{"formula": "Sr2Ag3ZnGa4", "sg": "P-4m2", "xc": "r2SCAN", "resistivity times mean free path along worst axis [×10⁻¹⁶ Ω m²]": 26.0}
{"formula": "GaMoZr₂", "sg": "P4/mmm, No. 123", "xc": "r2SCAN", "resistivity times mean free path along worst axis [×10⁻¹⁶ Ω m²]": 19.0}
{"formula": "BaP₂Rh₄", "sg": "P4₂/mnm, No. 136", "xc": "r2SCAN", "resistivity times mean free path along worst axis [×10⁻¹⁶ Ω m²]": 28.6}
{"formula": "Au₇Ca₂", "sg": "Cmcm, No. 63", "xc": "r2SCAN", "resistivity times mean free path along worst axis [×10⁻¹⁶ Ω m²]": 20.6}